| Crystal | Symmetry | Case | Method | Remark | Result | measured |
|---|---|---|---|---|---|---|
| RhCo11 | Pmm2 | at 5 GPa | DFT-PBEsol | - | longest distance from Co to its first shell of neighbours 2.507 Å; change in volume -1.994 % | - |
| Sr3ReH7 | P63/mmc | [0001] axis strained by +3%, remaining dimensions unchanged | HSE06@PBE | - | calculated band gap 1.65 eV | - |
| zinc-blende Si0.5Ge0.5 | F-43m | - | DFT-PBEsol | - | volume 21.3 Å³/atom | - |
| GeSc2S2Te2 | I-4m2 | - | PET-MAD-S 1.6 (machine-learned potential) | - | volume 25.4 Å³/atom | - |
| Hf6AlSiC4 | P-6m2 | - | PET-MAD-S 1.6 (machine-learned potential) | - | volume 14.8 Å³/atom | - |
| ZnCdS2O8 | Amm2 | - | DFT-PBEsol | - | volume 11.8 Å³/atom | - |
| CaRuO2Se | P4/mmm | under 15 GPa | LAK | - | density of states within about 0.2 eV of the Fermi level 0.600 states/eV per atom; spin polarisation near the Fermi level 30.17 % | - |
| ordered GeS0.5Se1.5 | P3m1 | - | PBE+D3(BJ) | - | bulk modulus 39 GPa | - |
| CaMgMn2Bi4 | Pmm2 | - | DFT (LDA) | - | volume 24.8 Å³/atom | - |
| EuOs4Sb12 | Im-3 | - | DFT-PBE | - | volume 24.7 Å³/atom | - |
| Na6SnWO8 | P2 | +1.2% biaxial strain in the (001) plane | DFT-PBEsol | doubtful | mean electron mass 0.83 m_e | - |
| Co3Ni2Si10 | C2/m | uniaxial [010] strain of +2% | MACE-MPA-0 (machine-learned potential) | - | energy relative to the unstrained cell 3.058 meV/atom; uniaxial stress, positive in tension 3.739 GPa | - |
| In3GaN4 | P-43m | - | PBE0 | - | calculated band gap 1.69 eV | - |
| TiPt2S2Se4 | - | sheet, +2% uniaxial strain along the shortest lattice vector, other dimensions fixed | SCAN | doubtful | electron affinity 4.93 eV | - |
| NbSi4C3Ge2 | P3m1 | - | rVV10 | - | density of states within about 0.2 eV of the Fermi level 0.312 states/eV per atom | - |
| BC2O | P2221 | - | DFT-PBE | - | density 2.902 g/cm³; mean distance to the nearest neighbour 1.444 Å; lattice constant a 3.956 Å; lattice constant b 4.039 Å; lattice constant c 3.641 Å; mean distance from the O site to its 4 nearest neighbours 1.835 Å | - |
| Li2Be2SiS | P4mm | - | DFT-PBE | - | hole mass (harmonic mean over directions) 0.553 m_e | - |
| fcc Ti | - | - | DFT-PBE | - | density of states within about 0.2 eV of the Fermi level 1.728 states/eV per atom; mean Fermi velocity 3.375 10⁵ m/s; shear modulus (Hill average) 36.81 GPa; Young's modulus (Hill average) 99.12 GPa; elastic constant C11 132.7 GPa; elastic constant C12 94.80 GPa | Ti (P63/mmc): Young's modulus 103 GPa (in compression); Ti (phase not stated): shear modulus 44 GPa (298 K, from measured Young's modulus and Poisson's ratio, impulse excitation) |
| CaPdCdGa2 | P4/nmm | - | MACE-MPA-0 (machine-learned potential) | - | lowest optical phonon at the zone centre (negative if imaginary) 43.12 cm⁻¹ | - |
| CoCuSbP | P3m1 | -1% biaxial strain in the (11-20) plane | DFT-PBE | - | volume 15.8 Å³/atom | - |
| CuAlTe2 | I-42d | - | CHGNet 0.3.0 (machine-learned potential) | - | volume 28.0 Å³/atom | - |
| Zr4CN3 | Pm-3m | under biaxial strain of +2.4% in the (001) plane | r2SCAN+D3(BJ)-ATM+SOC | - | calculated band gap 0.00 eV | - |
| YSc2N3 | P-3m1 | - | PET-OMAD-S (machine-learned potential) | - | lowest optical phonon at the zone centre (negative if imaginary) 151.9 cm⁻¹ | - |
| CdZn2Se3 | P3m1 | - | DFT-PBEsol | - | hole mass (harmonic mean over directions) 0.205 m_e | - |
| Ba3Ti2SnO9 | Cmmm | - | DFT (r2SCAN) | - | lattice constant a 5.714 Å; lattice constant b 17.14 Å; lattice constant c 4.053 Å; density 6.446 g/cm³; mean distance to the nearest neighbour 2.157 Å | - |
| GaInNSb | P4/mmm | - | DFT-PBEsol | - | energy of formation 0.61 eV/atom | - |
| HfZrTi2O8 | Cmm2 | uniaxial [100] strain of -0.5% | DFT (r2SCAN) | - | hole mass (harmonic mean over directions) 2.283 m_e; energy relative to the unstrained cell 0.363 meV/atom; uniaxial stress, positive in tension -2.033 GPa | - |
| RhCuCd4 | I422 | - | DFT-PBEsol | - | density 9.383 g/cm³; mean distance to the nearest neighbour 2.702 Å; lattice constant a 6.395 Å; lattice constant c 5.332 Å; mean distance from the Cu site to its 10 nearest neighbours 2.709 Å | - |
| GaSbPAs | R3m | - | MACE-MPA-0 (machine-learned potential) | - | volume 28.1 Å³/atom | - |
| Bi2InSbSe6 | R3m | - | hybrid DFT (HSE06) | - | calculated smallest direct gap 0.601 eV | - |
| CuInTe2 | I-42d | under biaxial strain of -0.75% in the (100) plane | DFT-PBEsol | - | energy relative to the unstrained cell 0.653 meV/atom; mean in-plane stress, positive in tension -0.443 GPa | - |
| KCoMo2O8 | C2/m | - | PBE+U | - | energy of formation -1.94 eV/atom | - |